Calculated properties

Task: estimate the DFT-LDA result for bromine at the selenium position (Br_Se) (next to 3 Zr) in Zr2TiSe3Te3 (Cm) (substituted fraction x = 1/9).
Answer: density of states within about 0.4 eV of the Fermi level 0.410 states/eV per atom

Q: What does r2SCAN+SOC give for Cd substituting for Ag in Ti3Ag (P4/nmm) (1 in 8)?
A: The density of states within about 0.4 eV of the Fermi level is 1.086 states/eV per atom.

Task: estimate the EV93 result for Ca2Pd2TeSeO12 (C2).
Answer: mean electron mass 2.83 electron masses

Task: estimate the r²SCAN result for fluorine at the oxygen position (F_O) in MgMnC2O6 (R-3) (substituted fraction x = 1/18).
Answer: lattice constant a 4.745 Å, lattice constant c 15.28 Å, mean distance from the doped site to its nearest neighbour 1.939 Å and change in volume per atom 1.469 %

Q: What does evGW0@r2SCAN give for niobium at the tantalum position (Nb_Ta) in Tl3TaS4 (I-43m) (substituted fraction x = 1/4)?
A: The calculated widest gap near the Fermi level is 3.540 eV and the calculated gap between filled and empty levels is 3.540 eV.
Experimentally, undoped Tl3TaS4 (I-43m) has a band gap of 2.6 eV.

Task: estimate the r2SCAN+D3(BJ)-ATM result for silicon at the arsenic position (Si_As) in SrAsH (P21/m) (substituted fraction x = 1/16).
Answer: net spin moment of the cell 1 μB and largest spin moment on one atom 0.067 μB

Task: estimate the GGA-PBEsol result for a neutral Mg-on-Zn antisite in MgZn2Te3 (I-4m2) (30-atom cell, from the pure elements).
Answer: defect formation energy -0.81 eV

Task: estimate the vdW-DF result for a neutral iodine vacancy defect (Vac_I) in AgCu2I4 (P-42m) (cell size N_atoms = 28).
Answer: density of states within about 0.4 eV of the Fermi level 0.713 states/eV per atom

Q: What does HSE give for La3Cu (Pnma)?
A: The calculated band gap is 0.00 eV.

Q: What does r2SCAN+rVV10 give for a neutral Ge-on-Mn antisite (site 1 of 3) in Mn4Fe2GeSi (P-4m2) (32-atom cell, from the pure elements)?
A: The defect formation energy is 0.07 eV.

Task: estimate the DFT-LDA result for Zr3IrNi2Zn3 (P-62m) (remark: doubtful: it includes the strain energy of another functional's geometry).
Answer: energy of formation -0.46 eV per atom

Q: What does GGA-PBEsol give for In2GaAl3N6 (Pm)?
A: The shear modulus (Hill average) is 88.36 GPa, the Young's modulus (Hill average) is 226.7 GPa, the Poisson's ratio (Hill average) is 0.283 and the Vickers hardness (empirical estimate) is 13.34 GPa.

Task: estimate the HSE03 result for Zr3SSe3Te2 (Cm).
Answer: calculated band gap 0.19 eV

Q: What does MS-PBEl give for a neutral nitrogen vacancy defect (Vac_N) (site 2 of 3) in BaZrWN4 (P21/m) (cell size N_atoms = 28)?
A: The net spin moment of the cell is 1 μB and the largest spin moment on one atom is 0.200 μB.

Task: estimate the GGA-PBEsol result for tin at the niobium position (Sn_Nb) (12-fold site) in Nb5Te4 (I4/m) (substituted fraction x = 1/15).
Answer: density of states within about 0.4 eV of the Fermi level 0.648 states/eV per atom

Task: estimate the GGA-PBEsol result for W substituting for Si in orthorhombic BeSiN2 (Pna21) (1 in 16).
Answer: net spin moment of the cell 2 μB

Task: estimate the HISS result for a MgScZr(100) slab (P4/nmm) (t_film = 8.0 Å).
Answer: calculated band gap 0.00 eV

Task: estimate the PBEsol+D3(BJ) result for Mg2Ga (P-62m).
Answer: density of states within about 0.2 eV of the Fermi level 0.371 states/eV per atom

Task: estimate the r2SCAN+SOC result for YScAl2N4 (R3m).
Answer: mean electron mass 0.35 electron masses

Q: What does GGA-PBEsol give for a Ta2NiAl3(10-10) slab (P63/mmc) (t_film = 8.8 Å)?
A: The work function is 4.22 eV.

Task: estimate the r2SCAN+D3(BJ)-ATM+SOC result for the (110) surface of WPd4Au (Pmmm) (6.8 Å film) (remark: doubtful: it includes the strain energy of another functional's geometry).
Answer: surface energy 1.91 J/m²

Task: estimate the HSE result for SrFe2NAs (Cmcm) (remark: doubtful: it includes the strain energy of another functional's geometry).
Answer: energy of formation 0.17 eV per atom

Task: estimate the r²SCAN result for a Ta4CoAl(110) slab (P4/mcc) (t_film = 8.8 Å).
Answer: calculated band gap 0.00 eV

Q: What does GGA-PBEsol give for a SrPtAgGa2(100) slab (P4/nmm) (t_film = 6.6 Å) (remark: doubtful)?
A: The density of states within about 0.2 eV of the Fermi level is 0.516 states/eV per atom.

Task: estimate the r²SCAN result for a Pd2AsTe(11-20) slab (P-6m2) (t_film = 6.0 Å).
Answer: density of states within about 0.2 eV of the Fermi level 0.462 states/eV per atom

Task: estimate the GGA-PBEsol result for an ordered ZnS0.8Se0.2(100) slab (I-4m2) (t_film = 7.7 Å).
Answer: calculated band gap 2.24 eV

Task: estimate the rev-vdW-DF2 result for InSeF (C2/m).
Answer: volume 21.8 Å³ per atom

Task: estimate the PET-MAD-S 1.6 (machine-learned potential) result for ordered Cs0.5K0.5MgSb0.25As0.75 (I4mm).
Answer: shear modulus (Hill average) 15.13 GPa, Young's modulus (Hill average) 36.45 GPa, highest zone-centre vibration of the computed cell 316.6 cm⁻¹, energy of mixing from CsKMg2Sb2 and CsKMg2As2 in the P4mm structure 11.72 meV/atom, Poisson's ratio (Hill average) 0.205 and longitudinal speed of sound in a polycrystal 3.389 km/s

Q: What does r²SCAN give for Mo3Si4C7 (R3m)?
A: The energy of formation is 0.06 eV per atom.

Q: What does r2SCAN-L give for hafnium at the scandium position (Hf_Sc) in ScNbAs (P4/nmm) (substituted fraction x = 1/8)?
A: The density of states within about 0.4 eV of the Fermi level is 0.564 states/eV per atom.

Task: estimate the r2SCAN+rVV10 result for a RuAsSe(001) slab (P21) (t_film = 8.5 Å).
Answer: surface energy 1.26 J/m²

Q: What does GGA-PBEsol give for a Zr6Ru5Pd(001) slab (Immm) (t_film = 20.7 Å)?
A: The density of states within about 0.2 eV of the Fermi level is 0.657 states/eV per atom.